DFT results

r2SCAN+U predicts that Ba$_{3}$TiMo$_{2}$O$_{9}$ (space group C2) has an elastic stiffness C46 of -0.7 GPa.
r2SCAN+rVV10 predicts that GaPTeSe$_{3}$ (space group P1) has an elastic stiffness C11 of 44.5 GPa, an elastic stiffness C12 of 4.5 GPa, an elastic stiffness C13 of 26.1 GPa, an elastic stiffness C22 of 37.4 GPa, an elastic stiffness C23 of 23.2 GPa and an elastic stiffness C33 of 41.4 GPa.
r²SCAN gives SrCaAu$_{4}$ (space group Immm) an elastic stiffness C11 of 114 GPa, an elastic stiffness C12 of 40.1 GPa, an elastic stiffness C13 of 94.4 GPa, an elastic stiffness C22 of 60.8 GPa, an elastic stiffness C23 of 34.5 GPa and an elastic stiffness C33 of 124 GPa.
r²SCAN predicts that TiTa$_{2}$Si (space group Cmcm) has an elastic stiffness C44 of 76.8 GPa, an elastic stiffness C55 of 90.7 GPa and an elastic stiffness C66 of 31.7 GPa.
r²SCAN predicts that LaAuSn$_{2}$ (space group P2$_{1}$/m) has an elastic stiffness C11 of 78.3 GPa, an elastic stiffness C12 of 46.4 GPa, an elastic stiffness C13 of 36.4 GPa, an elastic stiffness C22 of 114 GPa, an elastic stiffness C23 of 47.1 GPa and an elastic stiffness C33 of 122 GPa.
r2SCAN+U gives Ba$_{3}$Ti$_{2}$VO$_{9}$ (space group C2/m) an elastic stiffness C11 of 303 GPa, an elastic stiffness C12 of 83.2 GPa, an elastic stiffness C13 of 68.7 GPa, an elastic stiffness C22 of 321 GPa, an elastic stiffness C23 of 74.0 GPa and an elastic stiffness C33 of 325 GPa.
r²SCAN gives Sr$_{3}$Al$_{2}$Si$_{4}$ (space group C2/m) an elastic stiffness C11 of 75.2 GPa, an elastic stiffness C12 of 49.1 GPa, an elastic stiffness C13 of 23.2 GPa, an elastic stiffness C22 of 131 GPa, an elastic stiffness C23 of 15.9 GPa and an elastic stiffness C33 of 125 GPa.
r²SCAN predicts that Y$_{2}$MnB$_{10}$ (space group Pbam) has an elastic stiffness C44 of 72.0 GPa, an elastic stiffness C55 of 71.8 GPa and an elastic stiffness C66 of 198 GPa.
r²SCAN predicts that Ti3Ta2Co2 (space group C2/m) has an elastic stiffness C46 of -0.8 GPa.
r²SCAN gives V$_{4}$Mo$_{3}$Cr$_{2}$ (space group C2/m) an elastic stiffness C44 of 126 GPa, an elastic stiffness C55 of 48.7 GPa, an elastic stiffness C66 of 53.7 GPa, an elastic stiffness C15 of -10.2 GPa, an elastic stiffness C25 of 11.8 GPa and an elastic stiffness C35 of -13.9 GPa.
r2SCAN+rVV10 predicts that RbErS2 (space group R-3m) has an elastic stiffness C11 of 98.8 GPa, an elastic stiffness C12 of 26.3 GPa, an elastic stiffness C13 of 28.7 GPa, an elastic stiffness C33 of 91.6 GPa, an elastic stiffness C44 of 31.7 GPa and an elastic stiffness C14 of 12.1 GPa.
r²SCAN gives NaClO$_{2}$ (space group C2/c) an elastic stiffness C46 of -3.7 GPa.
r²SCAN gives Sr$_{5}$Rh$_{2}$ (space group C2/c) an elastic stiffness C46 of -0.7 GPa.
r²SCAN predicts that BaPdSn$_{2}$ (space group R$\bar{3}$m) has an elastic stiffness C11 of 109 GPa, an elastic stiffness C12 of 42.4 GPa, an elastic stiffness C13 of 34.6 GPa, an elastic stiffness C33 of 67.4 GPa, an elastic stiffness C44 of 32.9 GPa and an elastic stiffness C14 of 18.8 GPa.
r2SCAN+rVV10 predicts that Zn$_{2}$P$_{2}$S$_{6}$ (space group P$\bar{1}$) has an elastic stiffness C11 of 110 GPa, an elastic stiffness C12 of 25.1 GPa, an elastic stiffness C13 of 6.1 GPa, an elastic stiffness C22 of 78.2 GPa, an elastic stiffness C23 of 2.9 GPa and an elastic stiffness C33 of 32.1 GPa.
r²SCAN predicts that Ag$_{2}$CdSiS$_{4}$ (space group Pmn2$_{1}$) has an elastic stiffness C44 of 13.4 GPa, an elastic stiffness C55 of 15.6 GPa and an elastic stiffness C66 of 13.8 GPa.
r²SCAN gives Ni$_{6}$ZnSb (space group P$\bar{6}$m2) an elastic stiffness C11 of 298 GPa, an elastic stiffness C12 of 140 GPa, an elastic stiffness C13 of 119 GPa, an elastic stiffness C33 of 338 GPa and an elastic stiffness C44 of 61.2 GPa.
r²SCAN predicts that Pd6Cu5Te (space group Immm) has an elastic stiffness C44 of 75.6 GPa, an elastic stiffness C55 of 47.3 GPa and an elastic stiffness C66 of 83.0 GPa.
r²SCAN predicts that Cu$_{3}$MgV$_{4}$O$_{14}$ (space group P1) has an elastic stiffness C11 of 102 GPa, an elastic stiffness C12 of 62.5 GPa, an elastic stiffness C13 of 68.3 GPa, an elastic stiffness C22 of 103 GPa, an elastic stiffness C23 of 72.0 GPa and an elastic stiffness C33 of 162 GPa.
r²SCAN predicts that HfCoNiSi$_{2}$ (space group I$\bar{4}$m2) has an elastic stiffness C11 of 293 GPa, an elastic stiffness C12 of 111 GPa, an elastic stiffness C13 of 141 GPa, an elastic stiffness C33 of 329 GPa, an elastic stiffness C44 of 113 GPa and an elastic stiffness C66 of 116 GPa.
r2SCAN+rVV10 predicts that Ag$_{4}$Hg$_{3}$Sn$_{2}$Se$_{9}$ (space group P1) has an elastic stiffness C11 of 58.2 GPa, an elastic stiffness C12 of 25.6 GPa, an elastic stiffness C13 of 26.6 GPa, an elastic stiffness C22 of 45.8 GPa, an elastic stiffness C23 of 26.8 GPa and an elastic stiffness C33 of 58.7 GPa.
r²SCAN predicts that Sr$_{3}$NiZn$_{3}$ (space group C2/m) has an elastic stiffness C44 of 17.6 GPa, an elastic stiffness C55 of 13.3 GPa, an elastic stiffness C66 of 12.5 GPa, an elastic stiffness C15 of 0.4 GPa, an elastic stiffness C25 of 4.1 GPa and an elastic stiffness C35 of -2.9 GPa.
r²SCAN predicts that LaPtCu (space group P$\bar{6}$m2) has an elastic stiffness C11 of 142 GPa, an elastic stiffness C12 of 124 GPa, an elastic stiffness C13 of 67.4 GPa, an elastic stiffness C33 of 108 GPa and an elastic stiffness C44 of 22.0 GPa.
r2SCAN+rVV10 gives C11H11CdNO5 (space group P-1, triclinic) an elastic stiffness C24 of -3.1 GPa, an elastic stiffness C25 of -11.3 GPa, an elastic stiffness C26 of 0.4 GPa, an elastic stiffness C34 of 1.8 GPa, an elastic stiffness C35 of -26.1 GPa and an elastic stiffness C36 of -0.8 GPa.